{"formula": "CHCHCC* fragmentation step giving C2H2* + C2* on an Mo(111) slab", "xc": "harmonic transition-state theory on r2SCAN+rVV10//rev-vdW-DF2", "remark": "the same calculation in rev-vdW-DF2 missed its lab check on barriers", "log10 of the forward rate constant in s⁻¹ (200 °C)": 7.5, "log10 of the forward rate constant in s⁻¹ (300 °C)": 8.5, "log10 of the forward rate constant in s⁻¹ (400 °C)": 9.2, "log10 of the backward rate constant in s⁻¹ (300 °C, per site at unit coverages)": 0.9}
{"formula": "vanadium–silver neutral-atom pair in isolation", "case": "lowest-energy state found, μ > 0 for Ag(δ+) polarity", "xc": "scalar-relativistic r2SCAN", "dipole moment (1.2 Å apart) [D]": -3.69, "dipole moment (1.3 Å apart) [D]": -1.79, "dipole moment (1.4 Å apart) [D]": -1.28, "dipole moment (1.5 Å apart) [D]": -1.21, "dipole moment (1.6 Å apart) [D]": -1.38, "dipole moment (1.8 Å apart) [D]": -1.58}
{"formula": "the reaction Al(C2H5)3* → Al(C2H5)2* + C2H5* on Al/Sc-terminated Al3Sc(111) precovered with 10.3 Sc per nm²", "case": "1.16 nm² cell", "xc": "rev-vdW-DF2", "remark": "this method missed its lab check on clean surfaces' barriers; the surface itself rearranges; the saddle has no imaginary mode on a rigid slab; the program warned about an electronic state", "activation barrier from the adsorbed reactant [eV]": 0.65}
{"formula": "wurtzite AlN with Ca on 16.7% of the cation sites and Ti on 16.7% of the cation sites", "case": "(0001) film at -3% biaxial strain, one quasi-random Al32Ca8Ti8N48 cell, single domain", "xc": "r2SCAN+rVV10", "remark": "not checked against measurements", "elastic constant C11 [GPa]": 313, "elastic constant C12 [GPa]": 155, "elastic constant C13 [GPa]": 124, "elastic constant C33 [GPa]": 305, "elastic constant C44 [GPa]": 68}
{"formula": "one H sitting in an O vacancy of amorphous In-Ga oxide having In:Ga = 1:1", "case": "avg. over sites", "xc": "HSE06 (relaxed in HSE06) + transition-state theory with r2SCAN prefactors", "remark": "a learned potential made the glass; not checked against measurements; in r2SCAN it would probably ionise first at some sites", "log10 of the lowest-barrier hop's rate per second (charge +1, H moves among the metals, at 100 °C)": -7.8, "log10 of the lowest-barrier hop's rate per second (charge +1, H moves among the metals, at 250 °C)": -1.7, "log10 of the lowest-barrier hop's rate per second (charge +1, H moves among the metals, at 400 °C)": 1.1}
{"formula": "alpha-quartz SiO2", "case": "B(Si)–V(O) pair, charge 0, C1 symmetry, local vibrational mode: the 4th highest of 4, in a phonon gap", "xc": "r2SCAN meta-GGA", "remark": "may lie within the host's longitudinal optical band", "share of the mode's kinetic energy (on a nearby Si, the higher in share of 2 such)": 0.28, "share of the mode's kinetic energy (on an O 1.37 Å from the defect's B)": 0.22, "share of the mode's kinetic energy (on the defect's B)": 0.17, "share of the mode's kinetic energy (on a nearby Si, the lower in share of 2 such)": 0.14, "share of the mode's kinetic energy (on an O 1.36 Å from the defect's B)": 0.09}
{"formula": "slab model of the monoclinic ZrO2 (100) surface (P21/c, free-standing, 6 cation layers)", "case": "2 NH3 adsorbed on each surface per 28 Å² cell", "xc": "one-shot HSE06 on r2SCAN+rVV10 orbitals and geometries", "remark": "not checked against measurements; the lowest empty level may be a vacuum state; sensitive to the arrangement of H; the k-mesh can miss a band edge", "electron affinity (mean of both faces) [eV]": 0.56, "computed band gap (counting any surface states) [eV]": 4.72}
{"formula": "B-Ta2O5", "case": "Be(Ta), μi = μi(pure element) for every species", "xc": "rev-vdW-DF2 with HSE06 band edges", "remark": "not checked against measurements", "formation energy with Fermi level in mid gap [eV]": 5.51, "most stable charge with Fermi level in mid gap [e]": -3}
{"formula": "bare TiN(100) slab", "case": "reaction [C5H7O2]* + Ru(tmm)(CO)3 → [C5H7O2]Ru(tmm)(CO)2* + CO (Ru(tmm)(CO)3 = tricarbonyl(trimethylenemethane)ruthenium) at a full inhibitor layer of acetylacetone (enol) (bound by Hacac → C5H7O2* + ½ H2; 3.4 per nm²), lateral cell area 1.78 nm², under 10 Pa of gas", "xc": "transition-state theory on optB88-vdW//r2SCAN+rVV10", "remark": "not checked against measurements; from a constrained structure, not a true saddle; its electronic state is in doubt; the final products' energy is unknown; with estimated vibrations", "log10 of the net rate per site in s⁻¹, ignoring competing reactions (150 °C)": -58.1, "log10 of the net rate per site in s⁻¹, ignoring competing reactions (250 °C)": -47.5, "log10 of the net rate per site in s⁻¹, ignoring competing reactions (350 °C)": -40.2}
{"formula": "amorphous ternary oxide containing gallium and zinc in a mole ratio of 1 to 1", "case": "O atom (bonded to 4 Ga at 1.92 to 2.14 Å), melt-quench model no. 2, without defects", "xc": "HSE06 on r2SCAN geometries", "remark": "such values missed their lab check; a learned potential made the glass", "quadrupole coupling C_Q of ¹⁷O [MHz]": 3.50}
{"formula": "Mo3Si", "sg": "No. 223", "case": "stoichiometric composition", "xc": "PBEsol + transition-state theory with r2SCAN vibrations", "remark": "the same calculation in r2SCAN missed its lab check on diffusion in compounds; a lower path may exist", "Arrhenius activation energy at 300 °C of the net-transport (not tracer) diffusivity of Mo [eV]": 3.48, "log10 of the net-transport (not tracer) diffusivity of Mo in cm²/s at 100 °C": -48.6, "log10 of the net-transport (not tracer) diffusivity of Mo in cm²/s at 300 °C": -32.3, "log10 of the net-transport (not tracer) diffusivity of Mo in cm²/s at 400 °C": -27.7}
{"formula": "CH3CH(CH2)NC(CH2)N adsorbed on the Ni/Si termination of NiSi(111)", "xc": "rev-vdW-DF2", "remark": "this method missed its lab check", "formation energy (against CH4(g), NH3(g) and H2(g)) [eV]": 3.59}
{"formula": "H interstitial in an amorphous Ga-Zn mixed oxide (Ga:Zn = 1:5 by moles of metal)", "case": "q = -1, hydroxyl site: O coordinated by Zn (1.97 Å), Zn (2.05 Å), Zn (2.06 Å), next O 2.1 Å away from H", "xc": "r2SCAN meta-GGA", "remark": "a learned potential made the glass; this method's wavenumbers just missed their lab check", "harmonic O-H stretch wavenumber [cm-1]": 3481, "O-H bond length [Å]": 0.980, "Bader charge of H [e]": 0.62}
{"formula": "Pca2₁ ZrO2 with 6.25% Ge on the cation sites", "case": "biaxially strained (+1%) (001) film, one Zr30Ge2O64 special quasi-random supercell, monodomain state, direction 1 the long axis and direction 3 the polar axis, with P measured from fluorite", "xc": "DFT (PBEsol)", "remark": "not checked against measurements", "piezoelectric constant d33,f of a clamped film (along its normal) [pm/V]": -5.71}
{"formula": "Br⁻ formation from gaseous AsClBr2 by electron-induced ion-pair dissociation, leaving AsClBr⁺", "xc": "PBE0-D3(BJ)//ωB97X-D3(BJ)", "remark": "not checked against measurements", "thermochemical threshold energy at 0 K [eV]": 7.86}
{"formula": "gaseous AsCl2Br", "case": "name: bromodichloroarsine", "xc": "ωB97M-V//ωB97X-D3(BJ)", "As 4p share of the extra electron's orbital in the relaxed anion [%]": 70, "Cl 3p share of the extra electron's orbital in the relaxed anion [%]": 18, "Br 4p share of the extra electron's orbital in the relaxed anion [%]": 11, "root-mean-square radius of the extra electron's orbital in the relaxed anion [Å]": 1.9}
{"formula": "Ru(0001), with a quarter layer of O in hcp hollows (2×2)", "case": "C atom (in CO; bonded to O, and to Ru of the surface) of reacted Cr(CO)6 (split into C5CrO5 (on Ru) and CO (on Ru)), coverage 0.99 per nm²", "xc": "r2SCAN+rVV10", "remark": "other products may be lower", "bond length C-O [Å]": 1.15, "bond length C-Ru (to the surface) [Å]": 1.89, "height above the adsorbate-free surface's top heavy atom [Å]": 0.7}
{"formula": "amorphous HfO2 between TiN(001) electrodes with 5.2 more O per nm²", "case": "added O atom (bonded to 6 Ti at 2.19 to 2.24 Å; 4.3 Å into the electrode from the electrode's outer plane) at O on N's site (4.3 Å into the electrode from the electrode's outer plane) in a stack", "xc": "PBEsol ΔSCF on r2SCAN geometries", "remark": "atoms' shifts narrowly missed their lab check; one small model of the interface; the stack has a lower, rebuilt form", "core-level O 1s binding energy (from the Fermi level, calibrated to one measured line) [eV]": 531.54}
{"formula": "clean TiN(100) versus amorphous SiO2 with a surface OH density of 4.1 per nm²", "case": "initial uptake of tricarbonyl(trimethylenemethane)ruthenium after the inhibitor butyl(dimethylamino)dimethylsilane (100 Pa; a layer with a one-molecule gap in each cell wherever it stays), precursor gas at 10 Pa", "xc": "transition-state theory on r2SCAN+rVV10 (no better than guessing on published processes)", "remark": "this method missed its lab check on sticking probabilities; first steps on ideal surfaces, not a film's selectivity; one patch of a glass that a learned potential made; the reference surface relaxed to a lower form; the slab has a lower form; this approach missed its lab check on selectivity; uptake on SiO2 is rough", "log10 of the uptake rate on TiN(100) over that on SiO2 (150 °C)": 13.0}
{"formula": "hydroxylated monoclinic HfO2(-111), with 2.3 terminal OH and 2.3 bridging OH per nm²", "case": "surface O atom (bonded to 2 Hf, and to Hf of the adsorbate; accepting an H bond from O; 0.6 Å below the adsorbate-free surface's top heavy atom) beside intact adsorbed HfBr4, coverage 0.76 per nm²", "xc": "r2SCAN on r2SCAN+rVV10 geometries", "remark": "at best metastable, as a reacted form is lower; a bond of the surface opens", "Bader charge of O (ground state) [e]": -1.29, "Bader charge of O (with the core hole, counting its charge) [e]": -0.80}
{"formula": "hydroxyl-terminated wurtzite ZnO(0001) with bridging OH at a surface density of 5.6 nm⁻²", "case": "surface Zn atom (bonded to 4 O; 1.3 Å below the adsorbate-free surface's top heavy atom; one of 2 alike) beside reacted HBr (split into Br (on Zn) and H (on O)), surface concentration Γ = 0.92 nm⁻²", "xc": "PBEsol ΔSCF on r2SCAN+rVV10 geometries", "remark": "its lab check passed, but had no case like this; the slab has an unscreened polarization field; the slab's own field lowers the top's lines by roughly 0.2 eV against the substrate's; other products may be lower", "core-level Zn 2p3/2 binding-energy shift (relative to the substrate's own line) [eV]": 0.42}
{"formula": "amorphous multicomponent oxide with In, Ga and Zn cations in a mole ratio of 1:1:4", "case": "Zn atom (bonded to 4 O; 3.50 Å from the defect) at an O vacancy holding two H (charge +2; as one H on metal and a hydroxyl; the missing O was bonded to 1 In and 3 Zn; nearest metals Zn at 1.9 Å, Zn at 2.0 Å, Zn at 2.4 Å, In at 2.6 Å and Ga at 3.1 Å)", "xc": "LAK on r2SCAN geometries", "remark": "such values missed their lab check; a learned potential made the glass", "quadrupole coupling C_Q of ⁶⁷Zn [MHz]": 19.6}
{"formula": "O vacancy with added N near the amorphous HfO2/amorphous In3GaZn2O8 interface", "case": "0.5 Å deep in a-In3GaZn2O8, measured from interface 1", "xc": "HSE06 hybrid DFT", "remark": "one site in one model", "net spin moment (charge state +4) [μB]": 1, "length of the N atom's shortest bond, to O (charge state +4) [Å]": 1.319, "intrinsic atomic orbital (IAO) charge of the N atom (charge state +4) [e]": 0.14, "largest Hirshfeld spin of one atom, on N (charge state +4) [μB]": 0.55}
{"formula": "a-Al2O3 with an OH site density of 7.2 sites/nm²", "case": "reaction O-H* + MoO2Cl2 → O-MoO2Cl* + HCl at a full inhibitor layer of methanethiol (bound by MeSH + OH* → CH3S* + H2O; 4.5 per nm²), less one molecule per cell,, 1.11 nm² periodic slab model", "xc": "r2SCAN+rVV10", "remark": "an unconfirmed saddle; one patch of a glass that a learned potential made; the slab has a lower form", "Bader charge of the reacting O atom at the transition state [e]": -1.35, "Bader charge of the reacting H atom at the transition state [e]": 0.61, "Bader charge of the reacting Mo atom at the transition state [e]": 2.51, "Bader charge of the reacting Cl atom at the transition state [e]": -0.66}